First-principles data

A neutral copper monovacancy in a sheet of CuSO4 (24-atom supercell) was studied in TM, where its electron affinity equals 7.13 eV. A sheet of InGa3TeSe3 in Cm (2 layers) was studied in r2SCAN+D4 (remark: doubtful), where its electron affinity equals 4.21 eV.